DFT results

Calculations on the gas-phase reaction MoBr4 + H2 → MoHBr3 + HBr with transition-state theory on r2SCAN-D4//ωB97M-V (remark: not checked against measurements; the saddle lies below the separated products; oxidative addition wasn't searched) yield a log10 of the rate per molecule in s⁻¹ under 100 Pa of the co-reactant (200 °C) of -7.7, a log10 of the rate per molecule in s⁻¹ under 100 Pa of the co-reactant (300 °C) of -5.5 and a log10 of the rate per molecule in s⁻¹ under 100 Pa of the co-reactant (400 °C) of -3.9.

Calculations on gaseous InEtCl2⁻ (doublet, anion of: dichloro(ethyl)indium) with ωB97X-D3(BJ) yield a In-C distance (center to ligand) of 2.210 Å, a In-Cl distance (center to ligand) of 2.474 Å, a C-In-Cl angle of 104 degrees and a Cl-In-Cl angle of 105 degrees.

Calculations on the (V(Si)–N(C)) defect complex in 4H-silicon carbide in P6₃mc, no. 186 (4H polytype, charge -1, spin 1, on the hexagonal site of C and the quasi-cubic site of Si, about Cs symmetry, nucleus: C with 4 Si at 1.87 to 1.90 Å, 2.95 Å from the atom with the most spin, mean of 2 alike) with HSE06 yield an isotropic ¹³C hyperfine coupling a of 6.25 MHz, an axial ¹³C hyperfine coupling b (A∥ = a + 2b) of 2.67 MHz, a net spin on the atom (in its Voronoi cell) of 0.044 electrons, a net s spin on the atom (in its PAW sphere) of 0.003 electrons and a net p spin on the atom (in its PAW sphere) of 0.027 electrons.

Calculations on CHCHCHCH/Mo(110) with r2SCAN+rVV10//rev-vdW-DF2 (remark: the same calculation in rev-vdW-DF2 missed its lab check) yield a formation energy (against CH4(g) and H2(g)) of 2.56 eV.

With PBEsol, we obtain for diffusion of interstitial manganese in baddeleyite-type hafnia (path: the lowest for long-range travel within one plane, charge +3) (remark: not checked against measurements) a migration barrier of 2.96 eV.

Calculations on the unimolecular decomposition of RhF(CO)₂(g) to Rh(CO)₂(g) and F(g) with r2SCAN-D4//ωB97X-D3(BJ) (remark: not checked against measurements) yield a bond dissociation energy at 0 K of 4.57 eV.

With HSE06, we obtain for the (Crᵢ–Al(Si)) defect complex in diamond cubic silicon in Fd-3m, no. 227 (charge state 0, total spin 5/2, approximate point group C3v) a net spin on all the Al atoms of 0.08 electrons, a net spin on all the Cr atoms of 3.98 electrons and a net spin on all the Si atoms of 0.95 electrons.

With PBE0-D3(BJ), we obtain for the gas-phase reaction BCl2(NEt2) → BCl2(NHEt) + C2H4 a magnitude of the transition state's imaginary frequency of 2064 cm-1, a C-H distance in the transition state (breaking bond) of 1.343 Å, a N-C distance in the transition state (breaking bond) of 2.111 Å and a N-H distance in the transition state (forming bond) of 1.444 Å.

Calculations on the reaction AlH₃(AsH₃)(g) + e⁻ → AlH₃⁻(g) + AsH₃⁺(g) + e⁻ with r2SCAN-D4//ωB97X-D3(BJ) (remark: not checked against measurements) yield a thermochemical threshold energy at 0 K of 9.66 eV.

With ωB97X-D3(BJ), we obtain for gaseous Si(nBu)Cl3⁺ (doublet, cation of: butyltrichlorosilane) a Si-C distance (center to ligand) of 2.073 Å, a Si-Cl distance (center to ligand) of 1.988 Å, a smallest C-Si-Cl angle of 101 degrees, a largest C-Si-Cl angle of 105 degrees, a smallest Cl-Si-Cl angle of 114 degrees and a largest Cl-Si-Cl angle of 115 degrees.

With scalar-relativistic r2SCAN, we obtain for an isolated pair of neutral V and Sr atoms (lowest electronic state found, spin-unrestricted) an expectation value of S² (1.2 Å apart) of 3.76, an expectation value of S² (1.3 Å apart) of 3.77, an expectation value of S² (1.4 Å apart) of 3.79, an expectation value of S² (1.5 Å apart) of 3.81, an expectation value of S² (1.6 Å apart) of 8.78 and an expectation value of S² (1.8 Å apart) of 8.83.

Calculations on the ligand transfer F* + Al(C2H5)3 → C2H5* + AlF(C2H5)2, which hands C2H5 to a top Zn atom (originally bonded to 4 F and 1 O) on fluorinated wurtzite ZnO(10-10), with 11.9 F per nm² (1.34 nm² cell) with rev-vdW-DF2//r2SCAN+rVV10 (remark: not checked against measurements; its electronic state is in doubt; the surface is metastable, as it has a lower form) yield a reaction energy (from the separated reactants to the adsorbed products, before desorption) of -2.09 eV and a desorption energy of the gaseous product of 1.46 eV.